Calculated properties

When BaNiZnBr6 (space group P312, no. 149) is calculated with TASK (remark: doubtful), the electron effective mass is 4.53 electron masses.
We ran PBEsol on CuAuAgIn (space group I-4m2) and found that its density of states within about 0.2 eV of the Fermi level is 0.307 states/eV per atom, its mean Fermi velocity is 11.03 10⁵ m/s, its shear modulus (Hill average) is 28.03 GPa, its Young's modulus (Hill average) is 78.28 GPa, its elastic constant C11 is 140.1 GPa and its elastic constant C12 is 118.6 GPa.
We ran PBEsol on MnFe2Pd3 (space group P4/mmm, no. 123) (remark: not the ground state) and found that its bulk modulus is 181 GPa.
When NaCdClBr2 (space group P21/m) is calculated with HSE06, the computed smallest direct gap is 4.450 eV.
We ran mBEEF on In3Ga2AlP6 (space group C222, no. 21) (remark: doubtful: it includes the strain energy of another functional's geometry) and found that its formation energy is -0.4 eV per atom.
We ran optB88-vdW on NaLuPo2 (space group R-3m) (+2.4% uniaxial strain along [11-20]) and found that its volume is 33 Å³ per atom.
We ran HSE06 on Hg2Zn3S5 (space group R3m) (+1% uniaxial strain along [11-20]) and found that its computed smallest direct gap is 1.556 eV, its energy relative to the unstrained cell is 0.462 meV/atom and its uniaxial stress, positive in tension is 0.661 GPa.
We ran PET-OMat-S (machine-learned potential) on Rh3Ni (space group P-6m2, no. 187) (remark: not the ground state) and found that its formation energy is 0.1 eV per atom.
When InGaY4P6 (space group Cm, no. 8) is calculated with MACE-MPA-0 (machine-learned potential), the formation energy is -0.9 eV per atom.
We ran HSE06 on V3CrMo (space group Cmcm, no. 63) and found that its computed band gap is 0.0 eV.
When monteponite (CdO) is calculated with r2SCAN (remark: doubtful: the gap is so narrow that the bands may be crossed or inverted), the computed band gap is 0.1 eV. Measurements on it find an optical gap of 2.1 eV (mostly optical values, may exceed electronic gap).
We ran r2SCAN on YCoF6 (space group R-3) (remark: doubtful: the run may have ended in a false, metastable or unconverged electronic or spin state; without LO-TO splitting) and found that its highest zone-center phonon is 603 cm⁻¹.
When CrReFeAl (space group Pmmm, no. 47) is calculated with PBEsol, the highest zone-centre vibration of the computed cell is 431.2 cm⁻¹.
When Mg3AuGa3Ge2 (space group P-62m, no. 189) is calculated with r2SCAN, the density of states within about 0.2 eV of the Fermi level is 0.236 states/eV per atom.
We ran r2SCAN on Cs2SeCl4Br2 (space group I4/mmm, no. 139) (+1.5% isotropic strain within the (001) plane) and found that its lattice constant a is 7.683 Å, its lattice constant c is 10.14 Å, its density is 3.586 g/cm³, its mean distance to the nearest neighbour is 2.753 Å, its shortest distance from Cl to its first shell of neighbours is 2.430 Å and its longest distance from Cl to its first shell of neighbours is 2.430 Å.
We ran LDA on ordered Mg0.25Cd0.75S (space group P-4m2, no. 115) and found that its computed smallest direct gap is 1.261 eV.